formula & symmetry & system & functional & remark & VBM depth below vacuum [eV] \\
\hline
LuTlPI & R3m & atomically thin sheet, 3 monolayers & optB88-vdW & doubtful & 5.5 \\
B3BiAsSb & P3m1 & (11-20) surface plane, 7.3 Å thin film & PBE & - & 4.6 \\